Calculated properties

1. clean m-HfO2(-111), surface Hf atom (bonded to 6 O, and to N of the adsorbate; 1.1 Å below the adsorbate-free surface's top heavy atom) beside intact adsorbed NH3, adsorbate coverage of 0.76 per nm²: PBEsol ΔSCF on r2SCAN+rVV10 geometries (remark: its lab check passed, but had no case like this; its calibration, in a metal, may not carry over; less sure for a transition metal in a compound) core-level Hf 4f7/2 binding energy (from the vacuum level of the adsorbate-free surface, calibrated to one measured line) 21.47 eV